{"compound": "Al7P5As2", "space_group": "R3m", "system": "neutral aluminum self-interstitial (Al_{i}), 56-atom cell", "method": "HSE06", "calculated maximum gap around the Fermi energy [eV]": 0.536, "calculated gap between the highest occupied and lowest unoccupied levels [eV]": 0.000}
{"compound": "(11-20)-oriented NaMgCuF6 surface", "space_group": "P312", "system": "5.1 Å film", "method": "r2SCAN", "remark": "doubtful: the run may have ended in a false, metastable or unconverged electronic or spin state", "VBM depth below vacuum [eV]": 8.53}
{"compound": "HfZrBiSb", "space_group": "P-3m1", "system": "tin substituting for antimony (SnSb) (next to 6 Zr), 1 in 8", "method": "PBEsol", "substitution energy E_sub [eV]": 0.48}
{"compound": "SnHfSe3", "space_group": "P-1", "system": "tantalum substituting for hafnium (TaHf), 1 in 6", "method": "HSE06", "calculated gap between the highest occupied and lowest unoccupied levels [eV]": 0.000}
{"compound": "Nb4Mo8IrRh3", "space_group": "Cm", "method": "HSE06", "average DOS within approximately ±0.4 eV of the Fermi level [states/eV per atom]": 0.813}
{"compound": "ordered Hf0.5Zr0.5N", "space_group": "P-6m2", "system": "carbon substituting for nitrogen (CN), 25% C", "method": "v2-sregTM", "average DOS within approximately ±0.4 eV of the Fermi level [states/eV per atom]": 0.257}
{"compound": "C-type Lu2Si2O7", "system": "tantalum substituting for lutetium (TaLu), 1 in 6", "method": "MACE-MPA-0 (machine-learned potential)", "substitution energy E_sub [eV]": 4.65}
{"compound": "Ti6In6P2N", "space_group": "C2/m", "method": "r2SCAN", "formation enthalpy [eV atom⁻¹]": -0.72}
{"compound": "La4PdAg3", "space_group": "P4/mmm", "system": "gold substituting for silver (AuAg) (14-fold site), 1 in 12", "method": "PBEsol", "average DOS within approximately ±0.4 eV of the Fermi level [states/eV per atom]": 0.999}
{"compound": "LaYCo2", "space_group": "Amm2", "method": "PET-OMat-S (machine-learned potential)", "formation enthalpy [eV atom⁻¹]": -0.11}
{"compound": "CoAuSn2", "space_group": "P-3m1", "system": "Ru substituting for Co, 1 in 9", "method": "PET-OMat-S (machine-learned potential)", "substitution energy E_sub [eV]": 0.22}
{"compound": "NbSn2S4Se2", "space_group": "C2/m", "method": "TASK", "average DOS within approximately ±0.4 eV of the Fermi level [states/eV per atom]": 0.248}
{"compound": "B3 MgS", "method": "HSE06", "Voigt–Reuss–Hill shear modulus [GPa]": 21.32, "isotropic Young's modulus in the Voigt–Reuss–Hill (VRH) scheme [GPa]": 57.53, "elastic tensor component C44 [GPa]": 31.97, "Poisson's ratio (Voigt–Reuss–Hill average)": 0.349, "isotropic aggregate VP [km s⁻¹]": 6.671, "transverse sound velocity vt of the polycrystalline aggregate [km s⁻¹]": 3.213}
{"compound": "Li6NCl3", "space_group": "P-3m1", "system": "(11-20) surface, 7.2 Å film", "method": "HSE06", "calculated bandgap energy [eV]": 2.64}
{"compound": "CoPdNi2", "space_group": "I-4m2", "system": "(100) surface, 5.4 Å film", "method": "PBEsol", "mean nearest-neighbour distance [angstrom]": 2.478, "separation of the film's two opposite outermost atomic planes [angstrom]": 3.686, "minimum atomic pair distance r_min [angstrom]": 2.453}
{"compound": "(110)-oriented ordered Mg0.75Zn0.25Au surface", "space_group": "P4/mmm", "system": "4.6 Å film", "method": "vdW-DF2", "remark": "doubtful: it includes the strain energy of another functional's geometry", "surface energy σ [J/m2]": 0.46}